Simulation summary

amorphous oxide with a metal composition of In:Ga:Zn = 1:1:2, O atom (of a hydroxyl; neighbours Ga at 1.93 Å (which has 4 O), Zn at 2.06 Å (4 O), In at 2.31 Å (6 O); H at 0.982 Å; 0.98 Å from the defect) at interstitial H (charge +1; as a hydroxyl; nearest metals Ga at 2.4 Å, Zn at 2.5 Å, Ga at 2.7 Å, Zn at 2.8 Å and In at 2.9 Å), 1 eV broadening, energy scale calibrated to ZnO's measured peak by r2SCAN with a full core hole (remark: such values missed their lab check; a learned potential made the glass) → oxygen K-edge XAS onset (0.25 Mb cross-section threshold) 534.28 eV, center of mass of the O K-edge XAS spectrum between 528 and 548 eV 539.50 eV, position of the 1st of 2 absorption peaks at the O K edge 536.5 eV, O K-edge XAS peak position (peak 2 of 2) 539.3 eV
amorphous In-Zn-O with In:Zn = 2:1, O atom (neighbours Zn at 2.04 Å (which has 4 O), In at 2.11 Å (5 O), In at 2.18 Å (6 O)), defect-free, quenched sample 4, 1 eV broadening, energy scale calibrated to ZnO's measured peak by r2SCAN with half a core hole (remark: such values missed their lab check; a learned potential made the glass) → oxygen K-edge XAS onset (0.25 Mb cross-section threshold) 530.78 eV, center of mass of the O K-edge XAS spectrum between 528 and 548 eV 538.23 eV, position of the 1st of 4 absorption peaks at the O K edge 533.1 eV, O K-edge XAS peak position (peak 2 of 4) 536.1 eV, hν at O K-edge XAS peak 3 of 4 538.8 eV, 4th peak energy in O K-XANES (of 4 peaks) 543.5 eV
amorphous oxide with a metal composition of In:Ga:Zn = 3:2:1, O atom (neighbours In at 2.06 Å (which has 5 O), In at 2.07 Å (5 O), In at 2.08 Å (6 O); 2.41 Å from the defect) at an O vacancy (charge +2; the missing O was bonded to 4 In; nearest metals In at 2.4 Å, In at 2.4 Å, In at 2.6 Å, In at 2.7 Å and Ga at 3.3 Å), 1 eV broadening, energy scale calibrated to ZnO's measured peak by r2SCAN with a full core hole (remark: such values missed their lab check; a learned potential made the glass; includes a lasting rearrangement of the glass) → oxygen K-edge XAS onset (0.25 Mb cross-section threshold) 531.49 eV, center of mass of the O K-edge XAS spectrum between 528 and 548 eV 538.14 eV, position of the 1st of 3 absorption peaks at the O K edge 533.4 eV, O K-edge XAS peak position (peak 2 of 3) 538.6 eV, hν at O K-edge XAS peak 3 of 3 543.4 eV
amorphous Ga2O3, O atom (neighbours Ga at 1.81 Å (which has 4 O), Ga at 1.89 Å (5 O), Ga at 1.94 Å (5 O)), defect-free, quenched sample 5, 1 eV broadening, energy scale calibrated to ZnO's measured peak by r2SCAN with a full core hole (remark: such values missed their lab check; a learned potential made the glass) → oxygen K-edge XAS onset (0.25 Mb cross-section threshold) 532.23 eV, center of mass of the O K-edge XAS spectrum between 528 and 548 eV 539.25 eV, position of the 1st of 4 absorption peaks at the O K edge 534.2 eV, O K-edge XAS peak position (peak 2 of 4) 537.4 eV, hν at O K-edge XAS peak 3 of 4 540.7 eV, 4th peak energy in O K-XANES (of 4 peaks) 547.1 eV
amorphous Ga-Zn-O with Ga:Zn = 2:1, O atom (of a hydroxyl; neighbours Ga at 1.88 Å (which has 4 O), Ga at 1.93 Å (5 O); H at 0.973 Å; 0.97 Å from the defect) at interstitial H (charge +1; as a hydroxyl; nearest metals Ga at 2.5 Å, Ga at 2.6 Å, Ga at 2.7 Å, Zn at 2.9 Å and Ga at 2.9 Å), 1 eV broadening, energy scale calibrated to ZnO's measured peak by LAK with a full core hole on r2SCAN geometries (remark: such values missed their lab check; a learned potential made the glass; includes a lasting rearrangement of the glass) → oxygen K-edge XAS onset (0.25 Mb cross-section threshold) 534.72 eV, center of mass of the O K-edge XAS spectrum between 528 and 548 eV 539.83 eV, position of the 1st of 3 absorption peaks at the O K edge 536.2 eV, O K-edge XAS peak position (peak 2 of 3) 537.6 eV, hν at O K-edge XAS peak 3 of 3 545.8 eV
amorphous In-Ga-O with In:Ga = 3:1, O atom (of a hydroxyl; neighbours Ga at 2.00 Å (which has 6 O), In at 2.14 Å (6 O); H at 0.979 Å; 0.98 Å from the defect) at interstitial H (charge +1; as a hydroxyl; nearest metals Ga at 2.5 Å, In at 2.5 Å, Ga at 2.7 Å, In at 2.7 Å and Ga at 3.0 Å), 1 eV broadening, energy scale calibrated to ZnO's measured peak by r2SCAN with a full core hole (remark: such values missed their lab check; a learned potential made the glass; includes a lasting rearrangement of the glass) → oxygen K-edge XAS onset (0.25 Mb cross-section threshold) 533.04 eV, center of mass of the O K-edge XAS spectrum between 528 and 548 eV 539.21 eV, position of the 1st of 2 absorption peaks at the O K edge 537.6 eV, O K-edge XAS peak position (peak 2 of 2) 540.1 eV
a-InGaZnO4 at a low density of 5.24 g/cm³, O atom (neighbours Ga at 1.84 Å (which has 4 O), In at 2.08 Å (5 O), In at 2.18 Å (5 O)), defect-free, quenched sample 6, 1 eV broadening, energy scale calibrated to ZnO's measured peak by LAK with a full core hole on r2SCAN geometries (remark: such values missed their lab check; a learned potential made the glass) → oxygen K-edge XAS onset (0.25 Mb cross-section threshold) 532.01 eV, center of mass of the O K-edge XAS spectrum between 528 and 548 eV 538.26 eV, position of the 1st of 3 absorption peaks at the O K edge 533.6 eV, O K-edge XAS peak position (peak 2 of 3) 536.0 eV, hν at O K-edge XAS peak 3 of 3 546.4 eV
amorphous In-Ga-Zn oxide (In:Ga:Zn = 2:1:3), O atom (neighbours Ga at 1.88 Å (which has 4 O), Zn at 2.00 Å (4 O), In at 2.14 Å (5 O), In at 2.38 Å (6 O)), defect-free, quenched sample 7, 1 eV broadening, energy scale calibrated to ZnO's measured peak by r2SCAN with half a core hole (remark: such values missed their lab check; a learned potential made the glass) → oxygen K-edge XAS onset (0.25 Mb cross-section threshold) 532.06 eV, center of mass of the O K-edge XAS spectrum between 528 and 548 eV 538.58 eV, O K-edge XAS peak position (only peak) 537.3 eV
amorphous In-Zn-O with In:Zn = 1:2, O atom (neighbours Zn at 2.03 Å (which has 5 O), In at 2.14 Å (6 O), Zn at 2.15 Å (4 O), In at 2.19 Å (5 O)), defect-free, quenched sample 4, 1 eV broadening, energy scale calibrated to ZnO's measured peak by r2SCAN with a full core hole (remark: such values missed their lab check; a learned potential made the glass) → oxygen K-edge XAS onset (0.25 Mb cross-section threshold) 531.48 eV, center of mass of the O K-edge XAS spectrum between 528 and 548 eV 538.38 eV, position of the 1st of 2 absorption peaks at the O K edge 533.8 eV, O K-edge XAS peak position (peak 2 of 2) 539.3 eV
amorphous oxide with a metal composition of In:Ga:Zn = 2:1:2, O atom (neighbours Zn at 1.90 Å (which has 4 O), In at 2.04 Å (6 O), In at 2.08 Å (5 O)), defect-free, quenched sample 5, 1 eV broadening, energy scale calibrated to ZnO's measured peak by r2SCAN with half a core hole (remark: such values missed their lab check; a learned potential made the glass) → oxygen K-edge XAS onset (0.25 Mb cross-section threshold) 531.54 eV, center of mass of the O K-edge XAS spectrum between 528 and 548 eV 538.53 eV, position of the 1st of 4 absorption peaks at the O K edge 533.8 eV, O K-edge XAS peak position (peak 2 of 4) 537.8 eV, hν at O K-edge XAS peak 3 of 4 540.0 eV, 4th peak energy in O K-XANES (of 4 peaks) 546.6 eV
amorphous In-Zn-O with In:Zn = 1:5, O atom (neighbours Zn at 1.96 Å (which has 4 O), Zn at 2.03 Å (4 O), Zn at 2.03 Å (4 O), In at 2.16 Å (5 O)), defect-free, quenched sample 6, rearranged to a lower form, 1 eV broadening, energy scale calibrated to ZnO's measured peak by LAK with a full core hole on r2SCAN geometries (remark: such values missed their lab check; a learned potential made the glass) → oxygen K-edge XAS onset (0.25 Mb cross-section threshold) 531.81 eV, center of mass of the O K-edge XAS spectrum between 528 and 548 eV 538.67 eV, position of the 1st of 4 absorption peaks at the O K edge 533.8 eV, O K-edge XAS peak position (peak 2 of 4) 536.5 eV, hν at O K-edge XAS peak 3 of 4 539.0 eV, 4th peak energy in O K-XANES (of 4 peaks) 543.3 eV
amorphous Ga-Zn-O with Ga:Zn = 1:2, O atom (neighbours Ga at 1.89 Å (which has 4 O), Zn at 1.99 Å (4 O), Zn at 2.00 Å (4 O), Zn at 2.11 Å (4 O)), defect-free, quenched sample 6, 1 eV broadening, energy scale calibrated to ZnO's measured peak by r2SCAN with half a core hole (remark: such values missed their lab check; a learned potential made the glass) → oxygen K-edge XAS onset (0.25 Mb cross-section threshold) 532.40 eV, center of mass of the O K-edge XAS spectrum between 528 and 548 eV 538.90 eV, position of the 1st of 2 absorption peaks at the O K edge 537.6 eV, O K-edge XAS peak position (peak 2 of 2) 545.5 eV
amorphous In-Ga-O with In:Ga = 1:5, O atom (neighbours Ga at 1.86 Å (which has 4 O), Ga at 1.88 Å (5 O), Ga at 2.20 Å (5 O)), defect-free, quenched sample 8, 1 eV broadening, energy scale calibrated to ZnO's measured peak by r2SCAN with half a core hole (remark: such values missed their lab check; a learned potential made the glass) → oxygen K-edge XAS onset (0.25 Mb cross-section threshold) 532.69 eV, center of mass of the O K-edge XAS spectrum between 528 and 548 eV 539.03 eV, position of the 1st of 3 absorption peaks at the O K edge 535.1 eV, O K-edge XAS peak position (peak 2 of 3) 539.2 eV, hν at O K-edge XAS peak 3 of 3 544.5 eV
amorphous In-Zn oxide (In:Zn = 1:3), O atom (neighbours Zn at 1.90 Å (which has 4 O), Zn at 2.01 Å (4 O), Zn at 2.02 Å (4 O), In at 2.08 Å (5 O); 2.39 Å from the defect) at an O vacancy (charge +2; the missing O was bonded to 2 In and 2 Zn; nearest metals Zn at 2.1 Å, Zn at 2.5 Å, In at 2.5 Å, Zn at 2.9 Å and In at 2.9 Å), 1 eV broadening, energy scale calibrated to ZnO's measured peak by r2SCAN with half a core hole (remark: such values missed their lab check; a learned potential made the glass; includes a lasting rearrangement of the glass) → oxygen K-edge XAS onset (0.25 Mb cross-section threshold) 531.66 eV, center of mass of the O K-edge XAS spectrum between 528 and 548 eV 538.98 eV, position of the 1st of 3 absorption peaks at the O K edge 533.2 eV, O K-edge XAS peak position (peak 2 of 3) 538.1 eV, hν at O K-edge XAS peak 3 of 3 543.6 eV
amorphous Ga-Zn oxide (Ga:Zn = 5:1), O atom (of a hydroxyl; neighbours Ga at 1.88 Å (which has 4 O), Ga at 1.91 Å (5 O); H at 0.997 Å; 1.0 Å from the defect) at interstitial H (charge +1; as a hydroxyl; nearest metals Ga at 2.5 Å, Ga at 2.6 Å, Ga at 2.6 Å, Ga at 2.7 Å and Ga at 3.3 Å), 1 eV broadening, energy scale calibrated to ZnO's measured peak by LAK with a full core hole on r2SCAN geometries (remark: such values missed their lab check; a learned potential made the glass; includes a lasting rearrangement of the glass) → oxygen K-edge XAS onset (0.25 Mb cross-section threshold) 533.61 eV, center of mass of the O K-edge XAS spectrum between 528 and 548 eV 539.98 eV, position of the 1st of 2 absorption peaks at the O K edge 535.1 eV, O K-edge XAS peak position (peak 2 of 2) 540.2 eV
amorphous Ga-Zn-O with Ga:Zn = 1:5, O atom (neighbours Zn at 1.93 Å (which has 4 O), Zn at 2.01 Å (5 O), Zn at 2.04 Å (4 O), Zn at 2.08 Å (4 O)), defect-free, quenched sample 4, 1 eV broadening, energy scale calibrated to ZnO's measured peak by LAK with a full core hole on r2SCAN geometries (remark: such values missed their lab check; a learned potential made the glass) → oxygen K-edge XAS onset (0.25 Mb cross-section threshold) 531.24 eV, center of mass of the O K-edge XAS spectrum between 528 and 548 eV 538.72 eV, position of the 1st of 2 absorption peaks at the O K edge 533.8 eV, O K-edge XAS peak position (peak 2 of 2) 540.5 eV
amorphous In-Ga-O with In:Ga = 2:1, O atom (neighbours In at 2.11 Å (which has 5 O), In at 2.12 Å (6 O), In at 2.29 Å (5 O), In at 2.57 Å (6 O); 2.57 Å from the defect) at an O vacancy (charge 0; the missing O was bonded to 3 In; nearest metals In at 1.6 Å, In at 1.9 Å, In at 2.3 Å, In at 3.3 Å and In at 3.5 Å), 1 eV broadening, energy scale calibrated to ZnO's measured peak by r2SCAN with a full core hole (remark: such values missed their lab check; a learned potential made the glass) → oxygen K-edge XAS onset (0.25 Mb cross-section threshold) 531.08 eV, center of mass of the O K-edge XAS spectrum between 528 and 548 eV 537.68 eV, position of the 1st of 3 absorption peaks at the O K edge 532.5 eV, O K-edge XAS peak position (peak 2 of 3) 536.6 eV, hν at O K-edge XAS peak 3 of 3 540.2 eV
amorphous Ga-Zn-O with Ga:Zn = 1:1, O atom (neighbours Ga at 1.81 Å (which has 4 O), Zn at 1.90 Å (4 O), Zn at 1.98 Å (4 O)), defect-free, quenched sample 5, 1 eV broadening, energy scale calibrated to ZnO's measured peak by r2SCAN with a full core hole (remark: such values missed their lab check; a learned potential made the glass) → oxygen K-edge XAS onset (0.25 Mb cross-section threshold) 532.33 eV, center of mass of the O K-edge XAS spectrum between 528 and 548 eV 538.52 eV, position of the 1st of 2 absorption peaks at the O K edge 534.9 eV, O K-edge XAS peak position (peak 2 of 2) 536.5 eV
amorphous In-Ga-Zn oxide (In:Ga:Zn = 4:2:3), hydroxyl's O at interstitial H (charge +1) by LAK with a full core hole on r2SCAN geometries (remark: such values missed their lab check; a learned potential made the glass; some sites aren't minima in HSE06; some sites include a lasting rearrangement of the glass) → O K-edge XAS onset energy averaged over 24 sites (at a cross section of 0.25 Mb, broadened by 1 eV, aligned to the experimental ZnO peak) 533.38 eV, lowest site-resolved O K-edge NEXAFS onset (24 sites, threshold of 0.25 Mb, spectra broadened by 1 eV and calibrated to the experimental peak of ZnO) 532.60 eV, O K-edge XANES onset energy (maximum across 24 sites, 0.25 Mb cross-section criterion, 1 eV broadening, energy scale aligned with the measured ZnO peak) 533.95 eV, site-to-site variation in the oxygen K-edge onset (1σ, 24 sites) 0.30 eV, O K-edge absorption onset averaged over the 6 sites bonded to 2 In and 1 Zn (0.25 Mb threshold, 1 eV broadening, calibrated to the measured ZnO peak) 533.34 eV, arithmetic mean of the oxygen K-edge onsets of the 4 sites whose bonding environment is 3 In (defined at 0.25 Mb, 1 eV spectral broadening, energy axis calibrated with the measured ZnO peak) 533.32 eV
amorphous oxide with a metal composition of In:Ga:Zn = 4:1:1, mean spectrum of 56 random O atoms, defect-free, 1 eV broadening, energy scale calibrated to ZnO's measured peak by r2SCAN with half a core hole (remark: such values missed their lab check; a learned potential made the glass) → oxygen K-edge XAS onset (0.25 Mb cross-section threshold) 531.60 eV, center of mass of the O K-edge XAS spectrum between 528 and 548 eV 538.54 eV, position of the 1st of 2 absorption peaks at the O K edge 533.9 eV, O K-edge XAS peak position (peak 2 of 2) 537.8 eV
amorphous In-Zn-O with In:Zn = 1:1, O atom (neighbours In at 2.15 Å (which has 6 O), In at 2.15 Å (5 O), Zn at 2.19 Å (4 O), In at 2.20 Å (5 O)), defect-free, quenched sample 6, 1 eV broadening, energy scale calibrated to ZnO's measured peak by r2SCAN with a full core hole (remark: such values missed their lab check; a learned potential made the glass) → oxygen K-edge XAS onset (0.25 Mb cross-section threshold) 531.02 eV, center of mass of the O K-edge XAS spectrum between 528 and 548 eV 538.08 eV, position of the 1st of 2 absorption peaks at the O K edge 532.9 eV, O K-edge XAS peak position (peak 2 of 2) 538.3 eV
amorphous In-Ga-Zn oxide (In:Ga:Zn = 2:3:1), O atom (neighbours Ga at 1.82 Å (which has 4 O), Ga at 1.93 Å (5 O), In at 2.19 Å (5 O), Zn at 2.31 Å (5 O); 2.58 Å from the defect) at an O vacancy (charge +2; the missing O was bonded to 2 In, 1 Ga and 1 Zn; nearest metals In at 2.3 Å, Zn at 2.3 Å, In at 2.9 Å, Ga at 2.9 Å and Ga at 3.4 Å), 1 eV broadening, energy scale calibrated to ZnO's measured peak by r2SCAN with a full core hole (remark: such values missed their lab check; a learned potential made the glass) → oxygen K-edge XAS onset (0.25 Mb cross-section threshold) 532.35 eV, center of mass of the O K-edge XAS spectrum between 528 and 548 eV 539.00 eV, position of the 1st of 2 absorption peaks at the O K edge 534.9 eV, O K-edge XAS peak position (peak 2 of 2) 538.5 eV
amorphous oxide with a metal composition of In:Ga:Zn = 2:2:1, O atom (of a hydroxyl; neighbours In at 2.09 Å (which has 5 O), In at 2.28 Å (6 O); H at 0.977 Å; 0.98 Å from the defect) at interstitial H (charge +1; as a hydroxyl; nearest metals In at 2.4 Å, In at 2.6 Å, Ga at 2.7 Å, In at 3.1 Å and In at 3.3 Å), 1 eV broadening, energy scale calibrated to ZnO's measured peak by r2SCAN with a full core hole (remark: such values missed their lab check; a learned potential made the glass; includes a lasting rearrangement of the glass) → oxygen K-edge XAS onset (0.25 Mb cross-section threshold) 532.53 eV, center of mass of the O K-edge XAS spectrum between 528 and 548 eV 539.37 eV, position of the 1st of 3 absorption peaks at the O K edge 534.9 eV, O K-edge XAS peak position (peak 2 of 3) 538.4 eV, hν at O K-edge XAS peak 3 of 3 547.0 eV
amorphous In-Ga-Zn oxide (In:Ga:Zn = 1:3:6), O atom (neighbours Zn at 1.98 Å (which has 4 O), Zn at 2.03 Å (5 O), Zn at 2.05 Å (4 O), In at 2.18 Å (5 O)), defect-free, quenched sample 8, 1 eV broadening, energy scale calibrated to ZnO's measured peak by r2SCAN with half a core hole (remark: such values missed their lab check; a learned potential made the glass) → oxygen K-edge XAS onset (0.25 Mb cross-section threshold) 531.61 eV, center of mass of the O K-edge XAS spectrum between 528 and 548 eV 538.61 eV, position of the 1st of 3 absorption peaks at the O K edge 535.0 eV, O K-edge XAS peak position (peak 2 of 3) 538.9 eV, hν at O K-edge XAS peak 3 of 3 547.2 eV
amorphous oxide with a metal composition of In:Ga:Zn = 5:1:3, O atom (neighbours Zn at 1.99 Å (which has 3 O), In at 2.13 Å (5 O), In at 2.25 Å (6 O), In at 2.41 Å (5 O); 2.51 Å from the defect) at an O vacancy (charge 0; the missing O was bonded to 2 In and 2 Zn; nearest metals Zn at 1.6 Å, Zn at 1.7 Å, In at 2.0 Å, In at 2.3 Å and Ga at 3.3 Å), 1 eV broadening, energy scale calibrated to ZnO's measured peak by LAK with a full core hole on r2SCAN geometries (remark: such values missed their lab check; a learned potential made the glass; the structure isn't a minimum in HSE06) → oxygen K-edge XAS onset (0.25 Mb cross-section threshold) 530.65 eV, center of mass of the O K-edge XAS spectrum between 528 and 548 eV 538.11 eV, position of the 1st of 2 absorption peaks at the O K edge 532.9 eV, O K-edge XAS peak position (peak 2 of 2) 537.9 eV
amorphous oxide with a metal composition of In:Ga:Zn = 1:1:4, O atom (neighbours Ga at 1.83 Å (which has 4 O), Zn at 1.92 Å (4 O), In at 2.09 Å (6 O)), defect-free, quenched sample 6, 1 eV broadening, energy scale calibrated to ZnO's measured peak by r2SCAN with half a core hole (remark: such values missed their lab check; a learned potential made the glass) → oxygen K-edge XAS onset (0.25 Mb cross-section threshold) 532.14 eV, center of mass of the O K-edge XAS spectrum between 528 and 548 eV 538.67 eV, position of the 1st of 2 absorption peaks at the O K edge 536.1 eV, O K-edge XAS peak position (peak 2 of 2) 539.8 eV